Within transition-state theory on rev-vdW-DF2//r2SCAN+rVV10, the reaction Si2Cl6 → Si(SiCl3)Cl2* + Cl* at a full inhibitor layer of butanethiol (bound by BuSH → C4H9S* + ½ H2; 5.6 per nm²), less one molecule per cell, on TiN (100), bare (1.78 nm² cell, gas at 10 Pa) (remark: not checked against measurements; a product has no bond to the surface, and might desorb; from a constrained structure, not a true saddle; includes a rearrangement of the surface; other bonds change too; the inhibitors move aside, over an unknown barrier; the product can fall back, so it assumes a further step that takes 1 s; the reference layer relaxed to a lower form; the top may be a constrained point on the way into the layer; with estimated vibrations) is found to have a lg(r_net / s⁻¹) per site, competing pathways excluded, T = 250 °C of -15.0, a lg(r_net / s⁻¹) per site, competing pathways excluded, T = 400 °C of -14.8 and a lg(r_net / s⁻¹) per site, competing pathways excluded, T = 550 °C of -14.6.
Within transition-state theory on optB88-vdW//r2SCAN+rVV10, the reaction C4H4N* + H2O → pyrrole + OH* at a full inhibitor layer of pyrrole (bound by pyrrole → C4H4N* + ½ H2; 4.7 per nm²) on clean tungsten (110) surface (1.48 nm² cell, gas at 10 Pa) (remark: r2SCAN+rVV10 missed its lab check on layers' densities and losses; the loss may only thin the layer) is found to have a lg(r_net / s⁻¹) per site, competing pathways excluded, T = 150 °C of -3.4, a lg(r_net / s⁻¹) per site, competing pathways excluded, T = 250 °C of -2.7, a lg(r_net / s⁻¹) per site, competing pathways excluded, T = 350 °C of -2.2 and a lg(r_net / s⁻¹) per site, competing pathways excluded, T = 450 °C of -1.9.
Within transition-state theory on ωB97M-V//r2SCAN+rVV10, the reaction O-H* + Hf(MeCp)2Me(OMe) → O-Hf(MeCp)2Me* + MeOH (Hf(MeCp)2Me(OMe) = methoxo(methyl)bis(methylcyclopentadienyl)hafnium) at a full inhibitor layer of ethanol (bound by EtOH + OH* → C2H5O* + H2O; 5.9 per nm²), less one molecule per cell, on amorphous HfO2 with 6.7×10¹⁴ OH/cm² (1.19 nm² cell, gas at 10 Pa) (remark: not checked against measurements; a spectator ligand has slipped on or left its metal; one patch of a glass that a learned potential made; with estimated vibrations) is found to have a lg(r_net / s⁻¹) per site, competing pathways excluded, T = 150 °C of -26.8, a lg(r_net / s⁻¹) per site, competing pathways excluded, T = 250 °C of -22.5 and a lg(r_net / s⁻¹) per site, competing pathways excluded, T = 350 °C of -19.5.
The reaction [C6H6N]* + Ru(tmm)(CO)3 → [C6H6N]Ru(tmm)(CO)2* + CO (Ru(tmm)(CO)3 = tricarbonyl(trimethylenemethane)ruthenium) at a full inhibitor layer of aniline (bound by aniline + OH* → C6H6N* + H2O; 3.6 per nm²) on (0001) surface of wurtzite CoO bearing 5.7 bridging OH groups per square nanometre, representing cobalt native oxide (1.40 nm² cell, gas at 10 Pa) was studied in transition-state theory on rev-vdW-DF2//r2SCAN+rVV10 (remark: not checked against measurements; from a constrained structure, not a true saddle; the final products' energy is unknown; this method nearly closes the oxide's gap; with estimated vibrations), where its lg(r_net / s⁻¹) per site, competing pathways excluded, T = 150 °C equals -46.1, its lg(r_net / s⁻¹) per site, competing pathways excluded, T = 250 °C equals -37.4 and its lg(r_net / s⁻¹) per site, competing pathways excluded, T = 350 °C equals -31.5.
The reaction O-H* + Mo(NtBu)2(NMe2)2 → O-Mo(NtBu)2(NMe2)* + HNMe2 (Mo(NtBu)2(NMe2)2 = bis(tert-butylimido)bis(dimethylamido)molybdenum) at a full inhibitor layer of ethanol (bound by EtOH + OH* → C2H5O* + H2O; 5.4 per nm²), less one molecule per cell, on amorphous Al2O3 with 7.2×10¹⁴ OH/cm² (1.11 nm² cell, gas at 10 Pa) was studied in transition-state theory on optB88-vdW//r2SCAN+rVV10 (remark: not checked against measurements; crowded by its periodic images; from a constrained structure, not a true saddle; one patch of a glass that a learned potential made; the slab has a lower form; the top may be a constrained point on the way into the layer; with estimated vibrations), where its lg(r_net / s⁻¹) per site, competing pathways excluded, T = 150 °C equals -16.7, its lg(r_net / s⁻¹) per site, competing pathways excluded, T = 250 °C equals -14.5 and its lg(r_net / s⁻¹) per site, competing pathways excluded, T = 350 °C equals -13.1.
The reaction O-H* + Co(iPr-amd)2 → O-Co(iPr-amd)* + HiPr-amd (Co(iPr-amd)2 = bis(N,N'-diisopropylacetamidinato)cobalt) on amorphous SiO2 with 4.1×10¹⁴ OH/cm² (1.45 nm² cell, gas at 10 Pa) was studied in transition-state theory on optB88-vdW//r2SCAN+rVV10 (remark: r2SCAN+rVV10 missed its lab check on sticking probabilities; from a constrained structure, not a true saddle; its electronic state is in doubt; one patch of a glass that a learned potential made; the slab has a lower form; with estimated vibrations), where its lg(r_net / s⁻¹) per site, competing pathways excluded, T = 150 °C equals 1.9, its lg(r_net / s⁻¹) per site, competing pathways excluded, T = 250 °C equals 3.0, its lg(r_net / s⁻¹) per site, competing pathways excluded, T = 350 °C equals 1.6 and its lg(r_net / s⁻¹) per site, competing pathways excluded, T = 450 °C equals 0.3.
Within transition-state theory on HSE06-D3(BJ)//r2SCAN+rVV10, the reaction N-H* + Ru(C6H6)(chd) → N-Ru(chd)(C6H6·H)* (Ru(C6H6)(chd) = (benzene)(1,3-cyclohexadiene)ruthenium) on (0001) surface of β-Si3N4 with 6.0 OH and 6.0 NH groups per square nanometre (1.50 nm² cell, gas at 10 Pa) (remark: r2SCAN+rVV10 missed its lab check on sticking probabilities; a lower path may exist; a structure isn't fully relaxed; other bonds change too; the path runs on past a lower product; the product can fall back, so it assumes a further step that takes 1 s; the saddle may be that of another motion; the slab has a lower form; with estimated vibrations) is found to have a lg(r_net / s⁻¹) per site, competing pathways excluded, T = 150 °C of -44.4, a lg(r_net / s⁻¹) per site, competing pathways excluded, T = 250 °C of -38.8, a lg(r_net / s⁻¹) per site, competing pathways excluded, T = 350 °C of -35.0 and a lg(r_net / s⁻¹) per site, competing pathways excluded, T = 450 °C of -32.2.
The reaction Mo(PhEt)* + H2 → MoH(PhEt)* + H* (with that H on an atom that held the fragment) on amorphous WO3 with 4.1 OH per nm² (a model of tungsten's native oxide), carrying the product of Mo(PhEt)2 → Mo(PhEt)* + PhEt (1.46 nm² cell, gas at 10 Pa) was studied in transition-state theory on r2SCAN+rVV10 (remark: not checked against measurements; a higher saddle may lie on the way; a lower path may exist; a spin crossing wasn't calculated; one patch of a glass that a learned potential made; the path runs on past a lower product; the precursor's own reaction is doubtful; the product can fall back, so it assumes a further step that takes 1 s; with estimated vibrations), where its lg(r_net / s⁻¹) per site, competing pathways excluded, T = 150 °C equals -13.6, its lg(r_net / s⁻¹) per site, competing pathways excluded, T = 250 °C equals -12.9, its lg(r_net / s⁻¹) per site, competing pathways excluded, T = 350 °C equals -12.4 and its lg(r_net / s⁻¹) per site, competing pathways excluded, T = 450 °C equals -12.0.
The reaction [C4H9O3Si]H* + RuO4 → [C4H9O3Si]RuO3(OH)* at a full inhibitor layer of butyltrihydroxysilane (bound by Si(nBu)(OH)3 → SiC4H11O3* + ½ H2; 5.1 per nm²), less one molecule per cell, on clean ruthenium (0001) surface (1.57 nm² cell, gas at 10 Pa) was studied in transition-state theory on optB88-vdW//r2SCAN+rVV10 (remark: not checked against measurements; from a constrained structure, not a true saddle; other bonds change too; the adsorbed precursor is ionized, so this holds only at about one per cell; the reference layer relaxed to a lower form; the top may be a constrained point on the way into the layer; with estimated vibrations), where its lg(r_net / s⁻¹) per site, competing pathways excluded, T = 150 °C equals 4.3, its lg(r_net / s⁻¹) per site, competing pathways excluded, T = 250 °C equals 4.3 and its lg(r_net / s⁻¹) per site, competing pathways excluded, T = 350 °C equals 4.2.
Within transition-state theory on optB88-vdW//r2SCAN+rVV10, the reaction O-H* + MoCl5 → O-MoCl4* + HCl at a full inhibitor layer of trimethoxy(propyl)silane (bound by Si(nPr)(OMe)3 + H* → SiC5H13O2* + CH4O; 2.3 per nm²), less one molecule per cell, on hydroxylated m-ZrO2(-111), bridging OH coverage 4.5 nm⁻² (1.33 nm² cell, gas at 10 Pa) (remark: not checked against measurements; other bonds change too; with estimated vibrations) is found to have a lg(r_net / s⁻¹) per site, competing pathways excluded, T = 250 °C of 4.1, a lg(r_net / s⁻¹) per site, competing pathways excluded, T = 400 °C of 4.1 and a lg(r_net / s⁻¹) per site, competing pathways excluded, T = 550 °C of 4.0.
The reaction Si-H* + MoCl5 → Si-Cl* + MoHCl4 on Si(100)(2×1) saturated with one OH/H pair per dimer (all OH on one side of the row) (1.18 nm² cell, gas at 10 Pa) was studied in transition-state theory on optB88-vdW//r2SCAN+rVV10 (remark: r2SCAN+rVV10 missed its lab check on sticking probabilities; a lower path may exist; a lower, reacted state exists; includes a surface proton's move; with estimated vibrations), where its lg(r_net / s⁻¹) per site, competing pathways excluded, T = 150 °C equals -0.6, its lg(r_net / s⁻¹) per site, competing pathways excluded, T = 250 °C equals 2.3, its lg(r_net / s⁻¹) per site, competing pathways excluded, T = 350 °C equals 2.9 and its lg(r_net / s⁻¹) per site, competing pathways excluded, T = 450 °C equals 2.5.
The reaction MoO2(acac)2 → MoO2(acac)* + acac* (MoO2(acac)2 = bis(acetylacetonato)dioxomolybdenum) on clean platinum (111) surface (1.67 nm² cell, gas at 10 Pa) was studied in transition-state theory on optB88-vdW//r2SCAN+rVV10 (remark: r2SCAN+rVV10 missed its lab check on sticking probabilities; a lower path may exist; a structure isn't fully relaxed; its electronic state is in doubt; the product can fall back, so it assumes a further step that takes 1 s; the saddle covers only part of the step; with estimated vibrations), where its lg(r_net / s⁻¹) per site, competing pathways excluded, T = 150 °C equals -1.1, its lg(r_net / s⁻¹) per site, competing pathways excluded, T = 250 °C equals -1.8, its lg(r_net / s⁻¹) per site, competing pathways excluded, T = 350 °C equals -4.3 and its lg(r_net / s⁻¹) per site, competing pathways excluded, T = 450 °C equals -6.1.
Within transition-state theory on optB88-vdW//r2SCAN+rVV10, the reaction Ge-H* + MoCl5 → Ge-Cl* + MoHCl4 on Si0.5Ge0.5(100)-(2×1):H (1 H per dimer atom) (1.22 nm² cell, gas at 10 Pa) (remark: r2SCAN+rVV10 missed its lab check on sticking probabilities; one random arrangement of the alloy; with estimated vibrations) is found to have a lg(r_net / s⁻¹) per site, competing pathways excluded, T = 150 °C of 3.0, a lg(r_net / s⁻¹) per site, competing pathways excluded, T = 250 °C of 2.3, a lg(r_net / s⁻¹) per site, competing pathways excluded, T = 350 °C of 1.9 and a lg(r_net / s⁻¹) per site, competing pathways excluded, T = 450 °C of 1.6.
Within transition-state theory on r2SCAN+rVV10, the reaction O-H* + RuCp2 → O-Ru(C5H5)* + CpH (RuCp2 = bis(cyclopentadienyl)ruthenium) on model ruthenium native oxide, disordered RuO2 on Ru(0001), OH density 3.8 per nm² (1.57 nm² cell, gas at 10 Pa) (remark: this method missed its lab check on sticking probabilities; one patch of a glass that a learned potential made) is found to have a lg(r_net / s⁻¹) per site, competing pathways excluded, T = 150 °C of -5.7, a lg(r_net / s⁻¹) per site, competing pathways excluded, T = 250 °C of -4.2, a lg(r_net / s⁻¹) per site, competing pathways excluded, T = 350 °C of -3.4 and a lg(r_net / s⁻¹) per site, competing pathways excluded, T = 450 °C of -2.9.
The reaction O-H* + Ru(dmbd)(CO)3 → O-Ru(CO)3(dmbd·H)* (Ru(dmbd)(CO)3 = tricarbonyl(2,3-dimethylbutadiene)ruthenium) on 4H-SiC(0001) with 1 ML of OH (one atop each surface Si) (0.98 nm² cell, gas at 10 Pa) was studied in transition-state theory on HSE06-D3(BJ)//r2SCAN+rVV10 (remark: r2SCAN+rVV10 missed its lab check on sticking probabilities; on the hexagonally stacked one of this polytype's two terraces; the product can fall back, so it assumes a further step that takes 1 s; with estimated vibrations), where its lg(r_net / s⁻¹) per site, competing pathways excluded, T = 150 °C equals -26.9, its lg(r_net / s⁻¹) per site, competing pathways excluded, T = 250 °C equals -24.8, its lg(r_net / s⁻¹) per site, competing pathways excluded, T = 350 °C equals -23.4 and its lg(r_net / s⁻¹) per site, competing pathways excluded, T = 450 °C equals -22.4.
The reaction [C2H2N3]* + Ru(tmm)(CO)3 → [C2H2N3]Ru(tmm)(CO)2* + CO (Ru(tmm)(CO)3 = tricarbonyl(trimethylenemethane)ruthenium) at a full inhibitor layer of 1,2,4-triazole (bound by triazole → C2H2N3* + ½ H2; 5.4 per nm²), less one molecule per cell, on clean copper (111) surface (1.48 nm² cell, gas at 10 Pa) was studied in transition-state theory on rev-vdW-DF2//r2SCAN+rVV10 (remark: not checked against measurements; a spectator ligand has slipped on or left its metal; an unconfirmed saddle; its electronic state is in doubt; the top may be a constrained point on the way into the layer; with estimated vibrations), where its lg(r_net / s⁻¹) per site, competing pathways excluded, T = 150 °C equals -13.1, its lg(r_net / s⁻¹) per site, competing pathways excluded, T = 250 °C equals -10.8 and its lg(r_net / s⁻¹) per site, competing pathways excluded, T = 350 °C equals -9.2.
Within transition-state theory on HSE06-D3(BJ)//r2SCAN+rVV10, the reaction Si2H6 → SiH2(SiH3)* + H* on Ge(100) (2×1) reconstructed surface with every dimer atom capped by one H (1.28 nm² cell, gas at 10 Pa) (remark: r2SCAN+rVV10 missed its lab check on sticking probabilities; with estimated vibrations) is found to have a lg(r_net / s⁻¹) per site, competing pathways excluded, T = 150 °C of -15.9, a lg(r_net / s⁻¹) per site, competing pathways excluded, T = 250 °C of -12.5, a lg(r_net / s⁻¹) per site, competing pathways excluded, T = 350 °C of -10.2 and a lg(r_net / s⁻¹) per site, competing pathways excluded, T = 450 °C of -8.7.
The reaction Hf(NMe2)4 → C8H23HfN4* + H* (by C-H scission; Hf(NMe2)4 = tetrakis(dimethylamido)hafnium) at a full inhibitor layer of aniline (bound by aniline → C6H6N* + ½ H2; 3.4 per nm²) on bare W-terminated WC(0001) (0.88 nm² cell, gas at 10 Pa) was studied in transition-state theory on r2SCAN+rVV10 (remark: not checked against measurements; crowded by its periodic images; from a constrained structure, not a true saddle; the final products' energy is unknown; the layer has a lower form; with estimated vibrations), where its lg(r_net / s⁻¹) per site, competing pathways excluded, T = 150 °C equals -20.2, its lg(r_net / s⁻¹) per site, competing pathways excluded, T = 250 °C equals -17.7 and its lg(r_net / s⁻¹) per site, competing pathways excluded, T = 350 °C equals -15.9.
Within transition-state theory on ωB97M-V//r2SCAN+rVV10, the reaction O-H* + Hf(MeCp)2Me(OMe) → O-Hf(MeCp)2Me* + MeOH (Hf(MeCp)2Me(OMe) = methoxo(methyl)bis(methylcyclopentadienyl)hafnium) on amorphous Si2N2O with 1.7 NH2, 3.4 OH and 3.4 NH per nm² (1.18 nm² cell, gas at 10 Pa) (remark: r2SCAN+rVV10 missed its lab check on sticking probabilities; its edge-sharing tetrahedra may be unusually reactive; one patch of a glass that a learned potential made; the slab has a lower form) is found to have a lg(r_net / s⁻¹) per site, competing pathways excluded, T = 150 °C of 2.5, a lg(r_net / s⁻¹) per site, competing pathways excluded, T = 250 °C of 1.3, a lg(r_net / s⁻¹) per site, competing pathways excluded, T = 350 °C of 0.5 and a lg(r_net / s⁻¹) per site, competing pathways excluded, T = 450 °C of -0.1.
Within transition-state theory on rev-vdW-DF2//r2SCAN+rVV10, the reaction Mo(CO)6 → Mo(CO)6* (between the inhibitors) at a full inhibitor layer of pyridine (bound by pyridine → C5H4N* + ½ H2; 4.6 per nm²), less one molecule per cell, on clean molybdenum (110) surface (1.54 nm² cell, gas at 10 Pa) (remark: not checked against measurements; from a constrained structure, not a true saddle; other bonds change too; the top may be a constrained point on the way into the layer; with estimated vibrations) is found to have a lg(r_net / s⁻¹) per site, competing pathways excluded, T = 150 °C of -1.0 and a lg(r_net / s⁻¹) per site, competing pathways excluded, T = 250 °C of -1.4.
Within transition-state theory on optB88-vdW//r2SCAN+rVV10, the reaction [C6H6N]* + Ru(EtCp)2 → EtCp* + [C6H6N]Ru(EtCp) (Ru(EtCp)2 = bis(ethylcyclopentadienyl)ruthenium) at a full inhibitor layer of aniline (bound by aniline + OH* → C6H6N* + H2O; 3.3 per nm²) on (0001)-oriented hexagonal La2O3 with a hydroxyl-terminated surface carrying 10.0 OH sites per nm² (1.20 nm² cell, gas at 10 Pa) (remark: not checked against measurements; from a constrained structure, not a true saddle; the final products' energy is unknown; the slab has a lower form; the surface has many forms, and lower ones may exist; with estimated vibrations) is found to have a lg(r_net / s⁻¹) per site, competing pathways excluded, T = 150 °C of -55.6, a lg(r_net / s⁻¹) per site, competing pathways excluded, T = 250 °C of -45.3 and a lg(r_net / s⁻¹) per site, competing pathways excluded, T = 350 °C of -38.3.